Simulation summary

| Compound | System | Functional | Remark | Result |
|---|---|---|---|---|
| clean (110) surface of tungsten | tetraisopropoxohafnium adsorbed on a full inhibitor layer of aniline (bound by aniline → C6H6N* + ½ H2; 2.7 per nm²), supercell area of 1.48 nm² | transition-state theory on r2SCAN+rVV10 | not checked against measurements; with estimated vibrations | Arrhenius E_des for intact molecular desorption at 250 °C 1.26 eV; log10 of the prefactor of molecular desorption in s⁻¹ at 250 °C 19.9; log10 of the first-order rate constant for molecular desorption in s⁻¹ at 150 °C 4.8; log10 of the first-order rate constant for molecular desorption in s⁻¹ at 250 °C 7.7; log10 of the first-order rate constant for molecular desorption in s⁻¹ at 350 °C 9.6 |
| clean (0001) surface of ruthenium | reaction Ru(tmm)(CO)3 → Ru(tmm)(CO)2* + CO* (Ru(tmm)(CO)3 = tricarbonyl(trimethylenemethane)ruthenium) at a full inhibitor layer of octylphosphonic acid (bound by OctPO3H2 → PC8H18O3* + ½ H2; 5.7 per nm²), supercell area of 1.57 nm² | optB88-vdW//r2SCAN+rVV10 | not checked against measurements; a surface atom is drawn up, over an unknown barrier; an inhibitor lifts off the surface, over an unknown barrier; includes a rearrangement of the surface; other bonds change too; the top may be a constrained point on the way into the layer | ΔETS (vs. separated reactants) 6.93 eV; transition-state destabilization by the inhibitor (positive if raised), inhibited minus uninhibited surface at their respective best sites 10.08 eV |
| O-covered TiN(111) (1 ML O in the sites the next N layer would occupy), 1/3 of the O carrying H | methoxo(methyl)bis(methylcyclopentadienyl)hafnium adsorbed, supercell area of 1.62 nm² | r2SCAN+rVV10 | - | change in the cell's dipole moment on adsorption (positive if its positive end points outward) 0.12 e Å; Δφ on adsorption -0.13 eV; zero-point energy (ZPE) contribution to the adsorption energy 0.05 eV; harmonic ΔS of adsorption at 250 °C and 1 bar -231 J/(mol K) |
| amorphous SiO2 with 4.1 OH per nm² | (1,3-cyclohexadiene)(methylcyclopentadienyl)iridium adsorbed on a full inhibitor layer of (dimethylamino)trimethylsilane (bound by SiMe3(NMe2) + H* → SiC3H9* + C2H7N; 2.8 per nm²), 1.45 nm² cell | ωB97M-V//r2SCAN+rVV10 | not checked against measurements; one patch of a glass that a learned potential made; the slab has a lower form | molecular E_ads, negative for exothermic adsorption -0.76 eV |
| amorphous HfO₂ film surface with an areal OH density of 6.7/nm² | reaction O-H* + Hf(NMe2)4 → O-Hf(NMe2)3* + HNMe2 (Hf(NMe2)4 = tetrakis(dimethylamido)hafnium) at a full inhibitor layer of p-toluidine (bound by toluidine + OH* → C7H8N* + H2O; 4.2 per nm²), supercell area of 1.19 nm² | r2SCAN+rVV10 | not checked against measurements; from a constrained structure, not a true saddle; one patch of a glass that a learned potential made | ΔETS (vs. separated reactants) 5.15 eV; energy barrier with respect to the adsorbed state 5.82 eV; transition-state destabilization by the inhibitor (positive if raised), inhibited minus uninhibited surface at their respective best sites 7.21 eV |
| amorphous Si3N4 with 4.3 NH2 and 4.3 NH per nm² | reaction [C2H4S2]H* + Ru(EtCp)2 → [C2H4S2]Ru(EtCp)* + EtCpH (Ru(EtCp)2 = bis(ethylcyclopentadienyl)ruthenium) at a full inhibitor layer of 1,2-ethanedithiol (bound by ethanedithiol + NH2* → C2H5S2* + NH3; 3.4 per nm²), 1.16 nm² cell | optB88-vdW//r2SCAN+rVV10 | not checked against measurements; crowded by its periodic images; its edge-sharing tetrahedra may be unusually reactive; one patch of a glass that a learned potential made; the reference layer relaxed to a lower form; the slab has a lower form | energy barrier with respect to the adsorbed state 1.57 eV |
| bare Cu(111) | bis(ethylcyclopentadienyl)ruthenium adsorbed on a full inhibitor layer of thiophene (bound by thiophene → C4H3S* + ½ H2; 4.7 per nm²), less one molecule per cell,, 1.48 nm² cell, gas at 10 Pa | transition-state theory on optB88-vdW//r2SCAN+rVV10 | not checked against measurements; with estimated vibrations | log10(θ) at adsorption-desorption equilibrium for the intact molecule, 250 °C, reactions ignored -4.5 |